First-principles data

Al substituting for Ru at the Σ3 (112)[1$\bar{1}$0] symmetric tilt grain boundary in CsCl-type RuAl, 1.15 solute atoms/nm² by RPBE (remark: not checked against measurements) -> segregation energy at the most favourable site relative to the corresponding bulk RuAl site, negative if bound -0.51 eV
zinc and titanium co-doped AlN, hexagonal BN-like polymorph with planarity enforced, 16.7% and 16.7% of cation sites respectively, in-plane cell vectors of the wurtzite phase's (0001) plane scaled by -2% biaxial strain, one special quasi-random Al$_{32}$Zn$_{8}$Ti$_{8}$N$_{48}$ cell by r2SCAN+rVV10 -> average effective coordination number of N 3.3, mean bond distance of N to its bonded neighbours 1.811 angstrom
As vacancy near the As-terminated In$_{0.5}$Ga$_{0.5}$As(001)/Al$_{2}$O$_{3}$ interface, distance into In$_{0.5}$Ga$_{0.5}$As from interface 1 of 9.7 Å, interface 1 being the upper (001) face of In$_{0.5}$Ga$_{0.5}$As with As termination, against Al$_{2}$O$_{3}$, neighbours 2 Ga + 2 In by r2SCAN meta-GGA (remark: one site in one model; the defect moves or rebonds away from this site; not converged with the cell's size; the same calculation in HSE06 missed its lab check) -> effective correlation energy U_eff at charge state -2 -0.22 eV
TiCpCl3 adsorbed on Al-terminated γ-TiAl(110) precovered with 5.8 C2H5 per nm², in-plane cell area 1.37 nm² by rev-vdW-DF2 (remark: this method missed its lab check on clean surfaces; the surface itself rearranges; may include a further rebuilding of the surface) -> E$_{ads}$ (negative if bound) -0.58 eV
an extra Ru atom in amorphous TeO2, Fermi level at mid-gap by PBEsol on r2SCAN geometries (remark: not checked against measurements; a learned potential made the glass) -> thermodynamically stable charge state 1 e
beta-gallia (C2/m), S$_{O}$-Li$_{Ga}$ associate, charge +1, spin 1/2, on the Ga site with 4 O at a mean 1.84 Å and the O site with 3 Ga at a mean 1.91 Å, about C1 symmetry, nucleus: Li with 4 O at 1.79 to 2.22 Å, 1 S at 2.47 Å and 1 Ga at 2.50 Å, part of the defect, 2.47 Å from the atom with the most spin by DD-PBE0 on HSE06 geometries (remark: this charge is never the stable one) -> isotropic hyperfine constant a(⁷Li) -0.75 MHz, dipolar HFCC A$_{dip}$ of ⁷Li (A∥ = A$_{iso}$ + 2A_dip) 1.12 MHz, nuclear quadrupole coupling constant of lithium-7 0.33 MHz, Voronoi spin population of the atom -0.001 electrons
cubic TiC (titanium(IV) carbide) (Fm$\bar{3}$m), interstitial O diffusion, ground state O on a C site with the C atom pushed out, 1 bar each of H$_{2}$O and H$_{2}$, dilute limit, no compound formation by PBEsol + harmonic transition-state theory on rescaled r2SCAN geometries and vibrations (remark: not checked against measurements; a lower path may have been missed) -> log10 permeability in atoms/(m·s) at 100 °C -53.8, log10 permeability in atoms/(m·s) at 400 °C -20.9, log10 permeability in atoms/(m·s) at 800 °C -5.6
Al(C$_{2}$H$_{5}$)Cl$_{2}$ adsorbate on Ni$_{2}$Al$_{3}$(10$\bar{1}$1), Al-terminated by detailed balance with unit sticking on RPBE//rev-vdW-DF2 (remark: the same calculation in rev-vdW-DF2 missed its lab check on binding energies) -> log10(k$_{des}$/s⁻¹) at 200 °C 1.4, log10(k$_{des}$/s⁻¹) at 300 °C 4.2, log10(k$_{des}$/s⁻¹) at 400 °C 6.1
amorphous In-Ga oxide (In:Ga = 1:2), O atom (neighbours Ga at 1.84 Å (which has 4 O), Ga at 1.90 Å (4 O), In at 2.11 Å (5 O); 2.45 Å from the defect) at an O vacancy (charge +2; the missing O was bonded to 2 In and 2 Ga; nearest metals Ga at 2.3 Å, In at 2.4 Å, Ga at 2.4 Å, In at 2.4 Å and Ga at 3.3 Å) by r2SCAN with half a core hole (remark: such values missed their lab check; a learned potential made the glass) -> change in oxygen K-edge X-ray absorption onset energy from that of the same atom without the defect -0.25 eV, O K-edge absorption centroid shift relative to the same atom without the defect -0.43 eV
H$_{3}$O⁺-mediated Ge–Si bond hydrolysis in GeH(OH)$_{2}$–SiH$_{3}$ (SiGe cluster model) in aqueous solution, explicit solvation by 3 further H2O, 1 mol dm⁻³ etchant, direct mechanism involving no adduct, as an alternative to the lowest route found by PBE0-D3(BJ)/SMD//B3LYP-D4 (remark: this method missed its lab check; probably too high, as the hydronium must stay beside the bond; ωB97M-V's barriers for Ge and SiGe are far above those from measured etch rates) -> activation free energy at 25 °C (largest rise from the reactants or any earlier minimum) 210.7 kJ mol⁻¹
bixbyite indium sesquioxide (Ia$\bar{3}$), N$_{O}$, spin state with total moment 1 μB for defect charge 0 and 0 μB for defect charge -1 by HSE06 hybrid DFT -> generalised configuration coordinate offset ΔQ between the 0 and -1 charge states 2.59 amu^½ Å, largest shift in atomic position between the relaxed 0 and -1 charge states 0.21 angstrom
Q³ α-cristobalite SiO$_{2}$(101) surface (4.9 SiOH nm⁻²), band of the C-C stretch of CH2 bonded to C and O (mixed with the rock of CH2 bonded to C and O; one mode per cell) at the reacting site after the step O-HfCl3* + glycol → O-HfCl2(OCH2CH2OH)* + HCl (earlier: HfCl4 binds at O-H and loses Cl as HCl), in-plane cell area of 1.6 nm² by r2SCAN+rVV10 (remark: the product may have lower forms) -> mean internuclear distance r of the bonds taking part in the stretch 1.512 angstrom, Cartesian spring constant between the bonded atoms along the internuclear axis 18.7 eV/Å², contribution of the assigned motion to the band 29 %
single Mg adatom at an A step (with a square microfacet) of Os(0001) by DFT (PBEsol) (remark: the same calculation in r2SCAN+rVV10 missed its lab check on barriers) -> terrace migration energy for hopping, upper terrace 0.074 eV, migration barrier along the step bottom, by hopping 0.379 eV, step-down diffusion barrier via the hopping mechanism, relative to the upper-edge site 0.146 eV, Ehrlich–Schwoebel barrier for hopping (step-descent saddle energy minus terrace saddle energy) 0.235 eV
amorphous Al$_{2}$O$_{3}$ bearing F, in a rearranged configuration, one impact of a neutral 50 eV Ar atom, impinging along the normal, 0.1 Å off the middle of the widest gap between top atoms, lateral distances 0.39 Å to Al sitting 1.4 Å below the top and 1.55 Å to O sitting 0.9 Å below the top, 0 K slab, depths referenced to the host's top atom (positive below, negative above) by r2SCAN molecular dynamics (remark: one trajectory, not a mean; a learned potential made the glass) -> kinetic energy of the target slab 33.1 fs into the simulation 30.08 eV, kinetic energy of the target slab 52.9 fs into the simulation 20.00 eV, kinetic energy of the target slab 102.1 fs into the simulation 12.51 eV, kinetic energy of the target slab 124.8 fs into the simulation 13.33 eV, kinetic energy of the target slab 146.2 fs into the simulation 12.87 eV, kinetic energy of the target slab 187.4 fs into the simulation 11.73 eV
2H-CdS (P6₃mc) with Al substituting for 1.39% of the Cd, 2.8×10²⁰ cm⁻³, ordered neutral dopants, r2SCAN+rVV10 lattice parameters of the pristine host, spin-orbit coupling neglected by TASK on r2SCAN geometries (remark: not checked against measurements) -> impurity potential seen by electrons 0.46 eV from E$_{C}$ at a crystal momentum transfer of 0.31 Å⁻¹ (rms matrix element × V$_{cell}$) 130 eV Å³
amorphous InGaZnO4, Zn atom (bonded to 4 O; to 3 O without the defect; 2.56 Å from the defect) at interstitial H (charge +1; as a hydroxyl; nearest metals Zn at 2.6 Å, In at 2.6 Å, Ga at 2.6 Å, In at 2.7 Å and Zn at 2.8 Å) by LAK on r2SCAN geometries (remark: such values missed their lab check; a learned potential made the glass; includes a lasting rearrangement of the glass) -> electric quadrupole interaction constant C_Q(⁶⁷Zn) 19.3 MHz